Q: What does LC-ωPBE-D3(BJ)/SMD//B3LYP-D4 give for the wet-etch step in which aqueous OH⁻ breaks the Si-O bond of SiF2-O in a SiF2O(SiH2O) ring model of strained SiO2 (with 3 extra explicit water molecules and 1 M etchant, via an associative route) (remark: this method missed its lab check; no saddle was found, so a constrained structure stands in for it; in ωB97M-V/SMD it lies below a neighboring minimum, so is no barrier from that side)?
A: The Gibbs free energy of the first transition state (Si-O bond formation and H transfer) relative to the separated reactants at 25 °C is 38.3 kJ mol⁻¹.

Q: What does HISS give for a Si dangling bond (backed by two Si and one O) with added OH near the interface of HfO2 on Si(001) (in the silicon layer, 0.6 Å away from interface 2 with HfO2, bottom (001) face) (remark: one site in one model; the site was built around H, so may be tight; a lower structure may be missing; not checked against measurements)?
A: The passivation reaction energy (negative if exothermic) exchanging atoms with O2 molecules and H2 molecules (Fermi level at mid-gap of Si) is -5.11 eV and the reaction energy for passivation by H2O with release of 1/2 H2 (EF at Si mid-gap, negative = exothermic) is -2.35 eV.

Task: estimate the PBEsol + Kubo-Greenwood result for a random distribution of Mo on the Si sublattice of tetragonal MoSi2 [I4/mmm, tetragonal] (mean over directions with stationary atoms, defect-to-lattice-site ratio 5.8:100, or 9% of the silicon positions) (remark: not checked against measurements; the true value may be far higher, owing to localization; the host has few or slow carriers, so it may be off severalfold; run without spin, though such a defect may be magnetic).
Answer: ρ_res 394 uOhm cm and residual resistivity per unit defect concentration 68 μΩ cm per % of sites

Task: estimate the r2SCAN+rVV10 result for the etch step (*O)SiF3 + HF(g) → *OH + SiF4(g) (HF breaking the last Si-O back bond; once the site has reacted with 1 HF) on amorphous SiO2 with 4.1 OH per nm² (at a site where one Si atom starts bonded to F at 1.56, F at 1.57, F at 1.57, O at 1.59 Å, 1.45 nm² cell) (remark: not checked against measurements; one patch of a glass that a learned potential made; one site of one small amorphous model; the surface is metastable, as it has a lower form).
Answer: E_ads of the reactant prior to reaction (more negative = stronger binding) -0.77 eV, reaction energy ΔE = E(separated products) − E(separated reactants) -0.03 eV, energy of reaction at the most favorable site found, from isolated reactants to desorbed products -0.16 eV, reaction energy to the adsorbed products, referenced to the separated reactants, excluding desorption -0.44 eV and desorption energy (E_des) of the gas-phase product 0.40 eV

Task: estimate the r2SCAN ΔSCF on r2SCAN+rVV10 geometries result for a surface Ni atom (bonded to 6 Al and 4 Ni, and to C of the adsorbate; 0.1 Å below the adsorbate-free surface's top heavy atom) beside intact adsorbed COS on pristine NiAl(110) (surface coverage 1.08 nm⁻²) (remark: its lab check passed, but had no case like this; at best metastable, as a reacted form is lower).
Answer: EB(Ni 2p3/2) (EF = 0, calibrated to one experimental line) 853.06 eV, Ni 2p3/2 CLS relative to the substrate component 0.19 eV, initial-state term of ΔEB(Ni 2p3/2) relative to the substrate line 0.27 eV and final-state term of ΔEB(Ni 2p3/2) relative to the substrate peak -0.08 eV

Task: estimate the optB88-vdW//r2SCAN+rVV10 result for the reaction Hf(NMe2)4 → Hf(NMe2)3* + NMe2* (opening one of the surface's Si-N bonds; Hf(NMe2)4 = tetrakis(dimethylamido)hafnium) on amorphous Si3N4 with 4.3 × 10¹⁴ F/cm² and 4.3 × 10¹⁴ NH/cm² (simulation cell cross-section 1.16 nm²) (remark: not checked against measurements; its edge-sharing tetrahedra may be unusually reactive; one patch of a glass that a learned potential made; the slab has a lower form).
Answer: energy of the adsorbed products relative to the separated reactants -1.62 eV

Q: What does HISS give for self-trapped holes (a peroxide at charge +2) in amorphous In-Ga-Zn oxide (In:Ga:Zn = 5:1:6) (on atoms within a few Å of an O site at the top of the valence band, originally bonded to Zn at 1.96 Å, Zn at 1.98 Å, Zn at 2.00 Å, In at 2.15 Å) (remark: a learned potential made the glass; not checked against measurements, and a related check on crystals missed; one site in one model)?
A: The (+2/0) thermodynamic transition level below the conduction band edge is 1.85 eV and the (+2/0) thermodynamic transition level above the valence band edge is 1.27 eV.

Q: What does LDA on r2SCAN geometries give for the I2 stacking fault on (0001) in hexagonal ZnO [P63mc, hexagonal] (2% biaxial tensile strain in the plane) (remark: not checked against measurements)?
A: The planar fault energy is 80.3 mJ/m².